Calculations on the (11-20) surface of MgZnSeS (R3m) (ending in MgZnSeS over MgZnSeS, from the bulk band edges) with r2SCAN yield an E_vac − E_VBM of 6.09 eV.